[DFT-HSE06] wurtzite AlN in P63mc, Ir on Al's site, charge -1, 3 unpaired electrons: on-site IFC of Ir (softest axis) = 9.6 eV/Å², intermediate principal value of the onsite force-constant tensor Φ_ii of the iridium atom = 9.6 eV/Å², Ir self-force constant along the stiffest principal axis = 11.8 eV/Å²